| Compound | Symmetry | Case | Theory | Remark | Result | experimental value |
|---|---|---|---|---|---|---|
| Rb$_{3}$Li$_{2}$I$_{5}$ | Immm, orthorhombic | - | SevenNet-l3i5+D3(BJ) (machine-learned potential) | - | atomic volume 37.1 Å3/atom | - |
| MgLaNi2P2 | P-3m1 | -1.5% biaxial strain in the (11-20) plane, other dimensions held | PBEsol | - | min. optical phonon freq. at Γ (imag. as negative) 126.7 1/cm | - |
| Ga$_{2}$InAsSb$_{2}$ | Imm2, orthorhombic | - | N12 | - | formation enthalpy -0.13 eV atom⁻¹ | - |
| LaAgMgIn$_{4}$ | P4/mmm, tetragonal | - | r2SCAN+rVV10 | - | atomic volume 25.0 Å3/atom | - |
| Cd$_{5}$Ag | P$\bar{6}$m2, hexagonal | - | r2SCAN | doubtful | average DOS within approximately ±0.2 eV of the Fermi level 0.193 states/eV per atom | - |
| BeZnCd$_{4}$S$_{6}$ | Cm, monoclinic | - | PBEsol | - | formation enthalpy -0.74 eV atom⁻¹ | - |
| BaSiN$_{2}$ | I$\bar{4}$2d, tetragonal | biaxial ε$_{∥}$ = +2.4%, (110) plane | PBEsol | - | strain-induced change in total energy 6.895 meV/atom; mean biaxial stress (tension positive) 3.172 GPa | - |
| CuSiO3 | Pmma | -3% uniaxial strain along [010] | rVV10 | not the ground state | largest local spin magnetic moment μ$_{spin}$ 0.662 Bohr magnetons; strain-induced change in total energy 10.99 meV/atom; uniaxial stress (tension positive) -9.973 GPa | - |
| HfZrInAl | P4mm, tetragonal | in the HfTiInAl lattice | PBEsol | - | in-plane ρ$_{0}$ × λ (⊥ c) 8.109 10⁻¹⁶ Ω m² | - |
| HfWS2Te2 | P-6m2 | - | vdW-DF2 | - | G$_{H}$ 17.23 GPa; Hill-averaged Young's modulus 44.27 GPa; elastic constant C$_{11}$ 115.9 GPa; elastic constant C$_{12}$ 36.94 GPa; elastic constant C$_{13}$ 8.82 GPa; elastic constant C$_{33}$ 33.71 GPa | - |
| Lu$_{4}$InGaN$_{6}$ | P2/m, monoclinic | - | HSE06 | - | atomic volume 12.6 Å3/atom | - |
| orthorhombic platinum silicide | Pnma, orthorhombic | +6.75% shear, axes [010] and [100] | r2SCAN | - | theoretical VBM–CBM gap 0.00 eV | unstrained PtSi (B31, Pnma): band gap 0 eV (a metal, no gap) |
| SrLaPd2Sb2 | P-3m1 | - | HSE12s | - | atomic volume 26.4 Å3/atom | - |
| BeHgMnSe3 | Imm2 | - | HSE06 | not the ground state | formation enthalpy -0.69 eV atom⁻¹ | - |
| CuK4RbSb2 | R-3m | - | HSE06 | - | lattice constant a 5.997 Å; cell parameter along the c axis 28.55 Å; ρ 3.075 g/cm³; nearest-neighbor distance averaged over all atoms 3.192 Å | - |
| MgZn3F8 | Immm | - | r2SCAN+D4 | - | min. optical phonon freq. at Γ (imag. as negative) 60.30 1/cm; orientationally averaged electronic relative permittivity ε$_{r}$,∞ 2.290; mean long-wavelength refractive index 1.513 | - |